ordered Hf0.75Zr0.25Se0.75Te1.25 (P3m1, #156); r²SCAN+D3(BJ); a 3.896 Å; lattice parameter c 26.29 Å